Calculated properties

According to HSE06, the point defect Yb_Sc in O0.6Sc0.4 glass (remark: this method failed its lab check; a learned potential made the glass; the carrier often lies away from the defect) has a SD of the (+1/0) level above E_V over sites of 0.17 eV.
At the r2SCAN+rVV10 level, amorphous Ge27Te38Se35 (remark: a learned potential made the glass) shows a harmonic specific heat at 100 K of 0.192 J g⁻¹ K⁻¹, a harmonic specific heat at 150 K of 0.222 J g⁻¹ K⁻¹, a harmonic specific heat at 200 K of 0.237 J g⁻¹ K⁻¹, a harmonic specific heat at 250 K of 0.245 J g⁻¹ K⁻¹, a harmonic specific heat at 300 K of 0.249 J g⁻¹ K⁻¹ and a harmonic specific heat at 400 K of 0.254 J g⁻¹ K⁻¹.